r²SCAN+rVV10 gives the etch step (*O)2Si(OH)2 + H2O(g) + H2O(g) → (*O)Si(OH)3 + *OH + H2O(g) (H2O breaking the Si-O back bond, with a second H2O as the proton's relay) on α-quartz SiO$_2$(0001) with a geminal silanol density of 9.7 nm⁻² (supercell cross-section 1.44 nm²) a length of the newly formed Si–O bond in the product of 1.65 angstrom and a length of the newly formed O–H bond in the product of 0.97 angstrom.

r²SCAN+rVV10 gives the reaction SiPh(OMe)3 → SiPh(OMe)2* + OMe* (SiPh(OMe)3 = trimethoxy(phenyl)silane) on OH-terminated amorphous Al$_2$O$_3$ (7.2 OH nm⁻²) (simulation cell cross-section 2.22 nm²) (remark: a product has no bond to the surface, and might desorb; one patch of a glass that a learned potential made; the slab has a lower form) a length of the new Si-O bond in the product of 1.64 angstrom and a length of the new O-Al bond in the product of 1.74 angstrom.